Calculations on Zr2W2N3 (C2/m, #12) with MVS yield a mean density of states in a window of roughly ±0.2 eV centred on E_F of 0.235 states/eV per atom. Calculations on CrHfCN (Fdd2, #43) with r²SCAN yield a mean density of states in a window of roughly ±0.4 eV centred on E_F of 0.185 states/eV per atom, a spin polarization around the Fermi energy of 40.30 %, a largest single-site spin moment (m_max) of 2.488 Bohr magnetons and an energy relative to the I-4m2 ordering of -10.62 meV per atom. With r²SCAN, we obtain for Pt3Ni (P4/mmm, #123) a mean density of states in a window of roughly ±0.2 eV centred on E_F of 0.806 states/eV per atom, an average v_F of 4.919 10⁵ m/s, a spin polarization around the Fermi energy of -27.39 % and a largest single-site spin moment (m_max) of 1.061 Bohr magnetons. Calculations on alpha-oxygen (O) (input structure in space group C2/c) with r²SCAN (remark: doubtful: it includes the strain energy of another functional's geometry) yield an energy relative to the C2/m phase of -1.92 meV per atom. With r2SCAN+rVV10, we obtain for carbon diselenide (CSe2) (Pbcn, #60) (6 GPa) (remark: doubtful) a hole conductivity effective mass (directional harmonic mean) of 0.374 m_e. Calculations on InAl5P2As4 (P3m1, #156) with DD-PBE0 yield a strong optical absorption onset E_onset at 10 μm⁻¹ of 3.112 eV, a R(589 nm) of 27.74 %, an index of refraction at 589 nm of 3.225, an extinction coefficient at 589 nm of 0.045, an index of refraction at 193 nm of 1.667 and an extinction coefficient at 193 nm of 2.879. Calculations on TaWMo2Se8 (Imm2, #44) with TM (remark: doubtful: it includes the strain energy of another functional's geometry) yield an E_f of -0.7 eV atom⁻¹. Calculations on CaPt2ZnGe (P4/nmm, #129) (keeping the CaPt2ZnSi lattice) with r2SCAN+D3(BJ) yield a mean density of states in a window of roughly ±0.2 eV centred on E_F of 0.449 states/eV per atom. With r²SCAN, we obtain for La2Au4AgSn3 (P-4m2, #115) a volume per atom of 24 Å³ per atom. With r²SCAN, we obtain for Ba2Ni4Sn3Bi (P-4m2) an E_f of -0.3 eV atom⁻¹. Calculations on Ti5TaSb2 (P-4m2, #115) (-1% axial strain in the [001] direction) with MACE-MPA-0 (machine-learned potential) yield a strain-induced change in total energy of 1.147 meV per atom and a uniaxial normal stress (compression negative) of -2.105 GPa. With PET-OMat-S (machine-learned potential), we obtain for PuOs2Sn2 (I4/mmm, #139) a volume per atom of 22 Å³ per atom.